First-principles data

With r2SCAN+rVV10, we obtain for MoO₂(10-1) (P2₁/c) grown on Sb₂Te₂Se(0001) (R-3m) (remark: this method failed a lab check: work of separation) a work per unit area to separate the interface into two free surfaces of 0.307 J m-2. With r2SCAN+rVV10, we obtain for As₂S₃(010) (P2₁/c) grown on CsGeI₃(11-20) (R3m) a work per unit area to separate the interface into two free surfaces of 0.180 J m-2, a shortest distance across the interface of 3.53 Å and an interface dipole potential step ΔV of 0.0926 eV. With r2SCAN+rVV10, we obtain for BaCu₂S₂(001) (Pnma) grown on LaScO₃(111) (Pnma) a work per unit area to separate the interface into two free surfaces of 1.35 J m-2, a shortest distance across the interface of 1.90 Å and an interface dipole potential step ΔV of 1.97 eV. Calculations on Mg₂Ge(110) (Fm-3m) grown on RbLaO₂(10-14) (R-3m) with r2SCAN+rVV10 yield a work per unit area to separate the interface into two free surfaces of 0.839 J m-2, a shortest distance across the interface of 1.95 Å and an interface dipole potential step ΔV of 2.74 eV. With r2SCAN+rVV10, we obtain for BN(0001) (P6₃/mmc) grown on InSb(111)A (F-43m), lattice match 2 a work per unit area to separate the interface into two free surfaces of 0.316 J m-2, a shortest distance across the interface of 3.53 Å and an interface dipole potential step ΔV of -0.261 eV. With r2SCAN+rVV10, we obtain for PrMg(100) (Pm-3m) grown on Cu(100) (Fm-3m), lattice match 2 a work per unit area to separate the interface into two free surfaces of 2.43 J m-2, a shortest distance across the interface of 2.70 Å and a work function difference (PrMg minus Cu) of -1.89 eV. Calculations on TaN(10-11) (P-6m2) grown on Mg(0001) (P6₃/mmc) with r2SCAN+rVV10 yield a work per unit area to separate the interface into two free surfaces of 2.56 J m-2, a shortest distance across the interface of 2.45 Å and a work function difference (TaN minus Mg) of 0.472 eV. With r2SCAN+rVV10, we obtain for TiSi₂(111) (Fddd) grown on In(101) (I4/mmm) a work per unit area to separate the interface into two free surfaces of 1.19 J m-2, a shortest distance across the interface of 2.67 Å and a work function difference (TiSi₂ minus In) of 0.574 eV.